Calculated properties

ordered MgS0.4Se0.4Te0.2 (space group No. 119) by PBE => electron effective mass 0.21 electron masses
Mn2PBr (space group No. 160) by PBE (remark: not the ground state) => magnetic moment 2.25 μB per atom